formula, symmetry, system, method, specific surface energy [J/m^2]
tetragonal TiBrCl(100), "P4/nmm, #129", 6.9 Å thick film, DFT-LDA, 0.41